DFT results

Q: What does PBEsol give for Se substituting for Te in Y2TeS (R3m) (1 in 13)?
A: The energy of substitution is -0.6 eV.

Task: estimate the r2SCAN+rVV10 result for Ta₂MoCo₉ (P3̄m1, No. 164).
Answer: average DOS within approximately ±0.4 eV of the Fermi level 0.781 states/eV per atom

Task: estimate the HSE06 result for SrMoO4 (P21/c).
Answer: theoretical largest spacing between adjacent energy levels near the Fermi level 5.915 eV and theoretical highest occupied to lowest unoccupied eigenvalue gap 5.915 eV

Task: estimate the r²SCAN result for an iodine-for-tellurium substitution (ITe) in stannite-type Cu₂CdSnTe₄ (1 of 16 replaced).
Answer: theoretical largest spacing between adjacent energy levels near the Fermi level 0.410 eV and theoretical highest occupied to lowest unoccupied eigenvalue gap 0.000 eV

Task: estimate the PBEsol result for a (110) film of Ru₃Ir₂NiAl₂ (thickness: approx. 8 Å, indexing: ordered cell, substitution: Ti for outermost Al).
Answer: average distance from each atom to its closest neighbor 2.519 Å, height difference Δz between the highest and lowest atoms 6.316 Å and nearest-neighbour distance from a substitution site to the rest of the slab 2.502 Å

Q: What does r²SCAN give for Y substituting for La in La2Cu3Ga4Al (P-4m2) (1 in 8)?
A: The lattice parameter along the a axis is 4.209 Å, the c-axis lattice parameter is 10.46 Å, the average distance from the impurity site to the 16 nearest atoms is 3.257 Å and the ΔV/V (per-atom volumes) is -1.022 %.

Task: estimate the r²SCAN result for a phosphorus-for-sulfur substitution (PS) (site 3 of 4) in Cd₄Zn₃S₄Se₃ (R3m, No. 160) (1 of 12 replaced).
Answer: lattice parameter along the a axis 4.071 Å, c-axis lattice parameter 70.90 Å, average distance from the impurity site to the 4 nearest atoms 2.446 Å and ΔV/V (per-atom volumes) 0.118 %

Q: What does PBEsol give for Au₃O₄ (P2₁/c, No. 14)?
A: The Debye characteristic temperature from elastic data is 223.7 K.

Q: What does LDA give for a sheet of Bi2Sb2S3Se3 (remark: doubtful)?
A: The VBM depth below vacuum is 5.6 eV.

Q: What does PBEsol give for Nb3Ni (Pm-3n)?
A: The average DOS within approximately ±0.4 eV of the Fermi level is 1.129 states/eV per atom, the G_VRH is 84.69 GPa, the aggregate Young's modulus Y (VRH) is 222.3 GPa, the second-order elastic constant C11 is 373.5 GPa, the second-order elastic constant C12 is 109.5 GPa and the second-order elastic constant C44 is 62.46 GPa.

Task: estimate the PBEsol result for a hafnium-for-calcium substitution (HfCa) (6-fold site) in Ca₃Zn (Cmcm, No. 63) (1 of 18 replaced) (remark: doubtful).
Answer: energy of substitution 1.4 eV

Task: estimate the HSE06 result for Ag₆NbSbSe₆Te₂ (R3m, No. 160).
Answer: D_calc 4.768 g cm⁻³, average distance from each atom to its closest neighbor 2.555 Å, lattice parameter along the a axis 9.380 Å, c-axis lattice parameter 21.81 Å, mean Nb–neighbor distance (10 nearest neighbors) 2.880 Å and mean Sb–neighbor distance (10 nearest neighbors) 3.055 Å